DFT results

We ran GGA-PBEsol on In3Sc2N5 (space group C2/m) and found that its conduction-band effective mass is 0.18 m_0.